DFT results

[DFT (PBEsol)] AuCuNi3Sn2 (P1), neutral Sn-on-Au antisite, 35-atom cell, from the pure elements: defect formation energy = -0.45 eV
[hybrid DFT (HSE06)] Ni5Ga2Sb (I4/mmm), neutral Sb vacancy, 32-atom cell, from the pure elements (remark: doubtful: it includes the strain energy of another functional's geometry): defect formation energy = 3.17 eV
[DFT (LDA)] Rb2KAg3Sb2 (R-3m, rhombohedral), neutral potassium-on-rubidium antisite, 32-atom cell, μ_i = μ_i(pure element): defect formation energy = -0.07 eV
[DFT (LDA)] Mo8Ru (I4/mmm, tetragonal), neutral ruthenium-on-molybdenum antisite (next to 8 Mo), Ru-rich limit, 27-atom supercell (remark: doubtful: it includes the strain energy of another functional's geometry): defect formation energy = 0.88 eV